Simulation summary

amorphous SiO2 of low density, reaction Si-O + NH3 → Si-NH2 + H-O of one molecule with one Si-O bond, lowest found in a search over such bonds by rev-vdW-DF2 on r2SCAN+rVV10 geometries (remark: the same calculation in r2SCAN+rVV10 missed its lab check on reaction energies; the glass is a bond-switching model) → energy change on reaction, starting from the free gas and the gas-free glass (negative when favoured) -0.04 eV
gaseous B(iPr)3, name: triisopropylborane by binary-encounter-Bethe (BEB) theory on G0W0 levels//ωB97X-D3(BJ) (remark: not checked against measurements) → total ionisation cross section σ_ion for 10 eV electrons 0.0317 Å², total ionisation cross section σ_ion for 12 eV electrons 0.576 Å², total ionisation cross section σ_ion for 15 eV electrons 3.53 Å², total ionisation cross section σ_ion for 20 eV electrons 10.4 Å², total ionisation cross section σ_ion for 30 eV electrons 20.2 Å², total ionisation cross section σ_ion for 50 eV electrons 27.9 Å²
β-Ga2O3 in C2/m, Ca on Ga's site next to In on Ga's site, charge +1, spin 1, on the Ga site with 6 O at a mean 2.00 Å and the Ga site with 6 O at a mean 2.00 Å, about C1 symmetry, nucleus: In with 6 O at 2.07 to 2.22 Å, part of the defect, 3.76 Å from the atom with the most spin by HSE06 (remark: the isotropic part lacks core polarization) → isotropic hyperfine coupling constant a_iso for ¹¹⁵In -1.64 MHz, b(¹¹⁵In) (A∥ = a + 2b) 0.22 MHz
the third transition state in the aqueous oxidation of the Ge-Ge bond of GeH(OH)2-GeH3 (a cluster model of germanium) by H2SO5, 3 further explicit waters, etchant at 1 mol/L, its parts already together, multistep oxidation; at this point: 2 Ge-O bonds form, Ge-Ge breaks and O-O breaks by B3LYP-D4/C-PCM → length of the Ge–Ge bond to the leaving group 2.579 angstrom, magnitude of the imaginary vibrational frequency 497 cm⁻¹, length of the partially formed Ge-O bond 3.206 angstrom, ∠(incoming group···central atom–leaving group) 90 degrees
clean, symmetrically dimerized (2×1) diamond(100) surface, Cl atom (bonded to Mo, and to C of the surface) of intact adsorbed MoO2Cl2, at a coverage of 0.99/nm² by HSE06 ΔSCF on r2SCAN+rVV10 geometries (remark: not checked against measurements; partly dissociated, with a bond stretched by over 18%) → Cl 2p3/2 binding energy shift relative to Cl bonded to Mo in gas-phase MoO2Cl2 -0.94 eV
amorphous GaZnO_x (Ga/Zn = 2/1), O atom (bonded to 3 Ga; 3.04 Å from the defect) at an O vacancy holding two H (charge +2; as one H on metal and a hydroxyl; the missing O was bonded to 2 Ga and 1 Zn; nearest metals Ga at 1.7 Å, Zn at 2.0 Å, Ga at 2.5 Å, Zn at 2.9 Å and Ga at 3.1 Å) by r2SCAN (remark: not checked against measurements; a learned potential made the glass; includes a lasting rearrangement of the glass; without the cell's charged background, about 0.2 eV higher per unit of positive charge; with the core hole its sign may differ) → ΔE_B(O 1s, initial state) with respect to the pristine-film O average 0.42 eV, initial-state O 1s core-level binding energy shift relative to the same atom in the defect-free structure 0.27 eV
bare Ir(111), band of the wag of CH2 bonded to C and Ir (mixed with the rock of CH3 bonded to C; one mode per cell) at the reacting site after the step ZnEt2 → ZnEt* + Et*, 1.0 nm² cell by rev-vdW-DF2 (remark: such values missed their lab check in r2SCAN+rVV10; the product may have lower forms) → harmonic vibrational wavenumber ν̃ 1128 cm⁻¹
m-HfO2, complex of a substitutional Sr impurity at the Hf site and a substitutional Sn impurity at the Hf site, charge -1, spin 1/2, about C1 symmetry, nucleus: Sr with 7 O at 2.27 to 2.52 Å, part of the defect, 4.45 Å from the atom with the most spin by PBEsol on HSE06 geometries (remark: this charge is never the stable one; the isotropic part lacks core polarization) → a_iso(⁸⁷Sr) -11.0 MHz, ⁸⁷Sr anisotropic hyperfine coupling b (A∥ = a + 2b) -3.90 MHz
α-Al2O3(0001) (hydroxylated, bridging OH: 15.3 nm⁻²), band of the bend of CH bonded to two C (mixed with the C-C stretch of CH bonded to two C; the highest in wavenumber of 9 such; one mode per cell) at the reacting site after the step O-H* + SiPh(OMe)3 → O-SiPh(OMe)2* + MeOH, 1.4 nm² per periodic cell by r2SCAN+rVV10 (remark: the product may have lower forms) → portion of the band attributable to the stated motion 73 %
the reaction Al(CH3CH(CH2)CH3)* + H* → Al* + CH3CH(CH3)CH3* on Al/Cu-terminated η2-CuAl(001) (axes b < c < a) by optB88-vdW//rev-vdW-DF2 (remark: the same calculation in rev-vdW-DF2 missed its lab check; a lower minimum lies just before the saddle) → activation energy relative to the separately adsorbed reactants 1.40 eV
a Zn vacancy near the interface of amorphous HfO2 on amorphous InGaZn4O7, 2.2 Å into the amorphous InGaZn4O7 from interface 1 by HSE06 (remark: one site in one model; the defect moves or rebonds away from this site; includes a wider rearrangement of the stack; this method missed its lab check) → thermodynamic charge-state transition energy (+2/+1) measured from the valence band top of amorphous InGaZn4O7 1.10 eV
tetragonal FeNi in P4/mmm, (001) surface, L1₀, 17.7 Å slab, relaxed 1×1 cell, cleaved between planes 1.77 Å apart into Ni- and Fe-terminated faces, top Fe atom of the Fe-terminated face by PBEsol → outward relaxation relative to the bulk-terminated position -0.01 angstrom, in-plane shift Δr_∥ from the bulk lattice site 0.00 angstrom, net Bader charge 0.12 e, minimum Fe-Ni distance 2.465 angstrom, local magnetic moment 2.71 μ_B
H3PO4-promoted aqueous-phase hydrolysis of the Ge-Si linkage in the Ge(OH)3-SiH3 cluster representing SiGe, microsolvated by 3 additional H2O, c(etchant) = 1 mol/L, direct path without an adduct by ωB97M-V/SMD//B3LYP-D4 (remark: this method missed its lab check; ωB97M-V's barriers for Ge and SiGe are far above those from measured etch rates) → in vacuo electronic energy contribution to the free energy of activation at 25 °C 84.0 kJ mol⁻¹, continuum solvation component of the Gibbs free energy barrier at 25 °C 46.2 kJ mol⁻¹, ΔZPVE term in ΔG‡ (25 °C) -1.3 kJ mol⁻¹, thermal enthalpy term in the activation free energy at 25 °C -1.0 kJ mol⁻¹, entropic contribution (−TΔS‡) to the Gibbs free energy of activation at 25 °C 54.2 kJ mol⁻¹
wurtzite AlN, complex of a substitutional Hf impurity at the Al site and a substitutional B impurity at the Al site, charge 0, spin 1/2, about C1 symmetry, nucleus: Al with 4 N at 1.89 to 1.90 Å, 5.33 Å from the atom with the most spin by r2SCAN on HSE06 geometries → e²qQ/h of ²⁷Al 1.44 MHz, ∫(ρ↑ − ρ↓) dV over the atom's Voronoi cell 0.011 electrons
cubic W in Im-3m, solute Mo on the (110) surface, one terrace-adsorbed Mo atom per 8.2 Å of ledge, on an unreconstructed vicinal (5 4 -1) face with ledges along [1-11] and terraces 11.6 Å across by PBEsol → perpendicular distance d_⊥ above the bulk-terminated terrace 1.76 angstrom, minimum Mo-W distance 2.43 angstrom
Al0.25Ga0.75N/Si3N4 heterostructure formed on the polar surfaces of Al0.25Ga0.75N, N atom (bonded to 1 H at 1.03 Å, 2 Si at 1.84 to 2.10 Å and 1 Ga at 2.03 Å; 3.4 Å from the defect's centre; 1.3 Å into the amorphous Si3N4 from the interface at the metal face (0001) of Al0.25Ga0.75N) at a Ga dangling bond (backed by three N) (charge -1; 0.5 Å into the Al0.25Ga0.75N from the interface at the metal face (0001) of Al0.25Ga0.75N) in a stack by PBEsol ΔSCF on HSE06 geometries (remark: atoms' shifts narrowly missed their lab check; one small model of the interface; the defect has rebonded away from its first site; includes this model's interface dipole) → N 1s binding energy minus its average over interior sites of the Al0.25Ga0.75N without the defect 0.47 eV, initial-state contribution to the N 1s core-level shift relative to the mean line position inside defect-free Al0.25Ga0.75N 0.21 eV, ΔE_B(N 1s), final-state component, referred to the average line inside the Al0.25Ga0.75N in the defect-free structure 0.26 eV
amorphous mixed oxide of indium, gallium and zinc in the atomic proportions 3:2:1, Zn atom (neighbours O at 1.86, 1.89 and 1.97 Å; nearest metal In at 3.06 Å; 2.17 Å from the defect) at an O vacancy with one H 3.4 Å away (charge 0; as H on metal; the missing O was bonded to 2 In and 2 Ga; the metals nearest to the vacant site are Ga at 1.9 Å, In at 2.0 Å, Zn at 2.2 Å, Ga at 2.9 Å and Zn at 3.7 Å) by HSE06 on r2SCAN geometries (remark: a learned potential made the glass; this form is never the stable one in HSE06) → spin-up minus spin-down s-electron count in the atomic PAW sphere 0.006 electrons, spin-up minus spin-down p occupancy of the atom's PAW sphere 0.009 electrons, d-orbital spin population in the atom's PAW sphere 0.004 electrons
CH3CH2I* dissociation to C2H5* + I* on C6H6/Mo(110) with 1.7 C6H6 species/nm², slab cell with a surface area of 1.75 nm² by RPBE//rev-vdW-DF2 (remark: further bonds break past the saddle) → forward activation barrier from the adsorbed reactant 0.14 eV, reverse activation barrier from the separately adsorbed products 1.76 eV
cubic PtAl2 in Fm-3m, substitutional Y impurity at the Al site by PBEsol on r2SCAN geometries (remark: not checked against measurements; may not be converged with the cell's size) → solution energy of Y relative to bulk Y and bulk Al 0.52 eV
t-Hf0.5Zr0.5O2 (101) slab in vacuum (P42/nmc, 6 cation layers), indexed on a 3.6 × 3.6 × 5.2 Å cell, Hf and Zr in alternate planes, bare, doped with 1 Ce for Hf per 45 Å² cell, dopants in the outermost cation layer by r2SCAN on r2SCAN+rVV10 geometries (remark: not checked against measurements) → E_sol per Ce (fluorite CeO2 → monoclinic HfO2) -0.829 eV per Ce, doping-induced shift of the dopant-side vacuum level relative to the far-side vacuum level -0.37 eV
tetragonal GeO2, complex of a substitutional Al impurity at the Ge site and a substitutional Al impurity at the Ge site, lowest-energy structure taken separately for each charge by DD-r2SCAN (remark: not checked against measurements) → relaxation volume ΔV_rel of the 0 charge state 1.5 Å³
monoclinic ZrO2, complex of a substitutional Sr impurity at the Zr site and a substitutional Nb impurity at the Zr site, charge 0, spin 1/2, about C1 symmetry, nucleus: Zr with 7 O at 2.04 to 2.32 Å, 3.91 Å from the atom with the most spin by r2SCAN on HSE06 geometries (remark: this charge is never the stable one) → ∫(ρ↑ − ρ↓) dV over the atom's Voronoi cell 0.005 electrons
β-Si3N4(0001) with 6.0 NH2/nm² and 6.0 NH/nm², band of the rock of NH2 bonded to two Si (one mode per cell) at the reacting site before the step N-MoF5* + NH3 → N-MoF4(NH2)* + HF (earlier: MoF6 binds at N-H and loses F as HF; one surface proton had also moved), 1.5 nm² per periodic cell by r2SCAN+rVV10 (remark: not checked against measurements) → infrared intensity per cell for polarization perpendicular to the surface 3.5 km/mol
reaction HCOOH* → HCO* + OH* on Ru(10-15) precovered with 1.2 dmpd per nm², 1.69 nm² cell, dmpd: 2,4-dimethylpentadienyl by harmonic transition-state theory on r2SCAN+rVV10//rev-vdW-DF2 (remark: the same calculation in rev-vdW-DF2 missed its lab check on clean surfaces' barriers) → log₁₀ of the forward rate constant k_f (s⁻¹) at 200 °C 8.6, log₁₀ of the forward rate constant k_f (s⁻¹) at 300 °C 9.4, log₁₀ of the forward rate constant k_f (s⁻¹) at 400 °C 10.0, log10 of the reverse rate constant in s⁻¹ at 300 °C, per site at unit coverages -2.2
amorphous InGaO_x (In/Ga = 1/2), In atom (bonded to 6 O; 3.02 Å from the defect) at interstitial H (charge +1; as a hydroxyl; nearest metals Ga at 2.4 Å, In at 2.6 Å, In at 2.7 Å, In at 3.0 Å and Ga at 3.1 Å) by HSE06 on r2SCAN geometries (remark: such values missed their lab check, which had only other elements; a learned potential made the glass) → ¹¹⁵In nuclear quadrupole coupling constant (C_Q) 296 MHz
SnO2(110) (rutile, fluorinated, F coverage 9.3 nm⁻²), reaction Sn* + F* + HBr(g) → SnBr* + HF(g) at a top Sn atom (originally bonded to 5 O and 1 F), 1.29 nm² slab cell by RPBE//r2SCAN+rVV10 (remark: not checked against measurements; sensitive to the slab's thickness) → reaction energy for uptake of the ligand -0.19 eV
fluorinated (111) surface of cubic bixbyite In2O3, 3.4 F atoms/nm², ligand transfer F* + SiCl3(CH3) → Cl* + SiFCl2(CH3), which hands Cl to a top In atom (originally bonded to 3 O and 3 F), 1.78 nm² slab cell by rev-vdW-DF2//r2SCAN+rVV10 (remark: not checked against measurements) → ΔE_rxn (separated reactants → separated products) -0.83 eV, energy of the adsorbed product state with respect to the separated reactants -1.28 eV, E_des of the gaseous product 0.45 eV
bare Pd(111), S atom (bonded to H and C, and to 2 Pd of the surface) of intact adsorbed EtSH, coverage 0.95 per nm² by PBEsol ΔSCF on r2SCAN+rVV10 geometries (remark: not checked against measurements) → core-level S 2p3/2 binding-energy shift (relative to S bonded to H and C in gaseous EtSH, after adding the adsorbate-free surface's work function) -0.18 eV
diamond cubic Si, complex of substitutional Pt and substitutional Ga, charge 0, spin 1/2, about Cs symmetry, nucleus: Si with 4 Si at 2.35 to 2.36 Å, 5.88 Å from the atom with the most spin, mean of 2 alike by DD-PBE0 on HSE06 geometries (remark: the isotropic part lacks core polarization) → A_iso(²⁹Si) -20.1 MHz, anisotropic ²⁹Si hyperfine constant b (A∥ = a + 2b) -3.88 MHz
gas-phase reaction Ru(EtCp)(dmpd) + Si(NH2)4 → Ru(EtCp)(NH2) + Si(NH2)3(CH(C(CH2)(CH3))2), second reactant: a molecular model of an amino group; surface modeled: silicon nitride; dmpd: 2,4-dimethylpentadienyl by r2SCAN-D4//ωB97X-D3(BJ) (remark: not checked against measurements) → reaction enthalpy ΔH_r (298 K) 298.9 kJ mol⁻¹
dissociation of [Mg(HSO4)(H2O)5]⁺ into [Mg(SO4)(H2O)5] and H⁺ in aqueous solution, ligand, in any protonation state: sulfate by r2SCAN-D4/SMD//B3LYP-D4 with no outer waters and a literature proton hydration energy (remark: the same calculation in ωB97M-V/SMD missed its lab check; the method's mean absolute error on like measurements is 4.0 log units) → pKa value at 25 °C -1.3
MgAl2O4 spinel, Ti interstitial, under the most favourable growth conditions for the dopant, Δμ_Ti = -0.44 eV relative to the elemental phase by r2SCAN with HSE06 band edges (remark: a lower state may be missing; not checked against measurements) → formation energy E_f of the defect with charge +2 for a Fermi level at the top of the valence band -3.67 eV, formation energy E_f of the defect with charge +1 for a Fermi level at the top of the valence band 2.52 eV, formation energy E_f of the defect with charge 0 for a Fermi level at the top of the valence band 9.44 eV, formation energy E_f of the defect with charge -1 for a Fermi level at the top of the valence band 16.87 eV, formation energy E_f of the defect with charge -2 for a Fermi level at the top of the valence band 24.02 eV, formation energy E_f of the defect with charge -3 for a Fermi level at the top of the valence band 31.93 eV